Simulation summary

[HSE06+D3] Sr(AsF6)2 (P-4m2): calculated band gap = 8.25 eV
[HSEsol] Cu₈CdBe₁₅Ga₈Te₃₂ (P-4, #81): cell volume per atom = 24.6 Å³ per atom
[r²SCAN] SrTi₂Nb₂O₆ (P4/mmm, #123): total magnetic moment per atom = 0.00 Bohr magnetons per atom
[r2SCAN+rVV10] AgGaSeS (Cc): incompressibility = 61 GPa
[GGA-PBEsol] Lu₂Ni₂Al (Immm, #71): total magnetic moment per atom = 0.00 Bohr magnetons per atom
[RPBE] ThW₂Si₂C (P4/mmm, #123), (001) slab: RPBE ΔE_ads(*H) = -0.24 eV
[r²SCAN] orthorhombic CaZrO₃: electron self-trapping energy = 0.04 eV, electron polaron level depth (E_CBM − ε_pol) = 0.78 eV, energy gain from electron self-localization on a metal or metalloid atom = 0.04 eV
[r²SCAN] IrB (P-6m2, #187), (11-21) slab: oxygen adsorption energy calculated with the r²SCAN functional = -0.68 eV, carbon adsorption energy calculated with the r²SCAN functional = 2.73 eV, r2SCAN adsorption energy of C relative to that of O = 3.407 eV